Simulation summary

Within B2GP-PLYP-D3(BJ)//ωB97X-D3(BJ), the gas-phase dissociation SiMe3(OEt) → SiMe2(OEt) + CH3 (remark: not checked against measurements) is found to have a D_0 of 3.89 eV.